Simulation summary

Calculations on MnRe2FeB4 (Pm) with DFT-r2SCAN yield a mean distance from Mn to its 7 nearest neighbours of 2.251 Å and a mean distance from Re to its 7 nearest neighbours of 2.273 Å.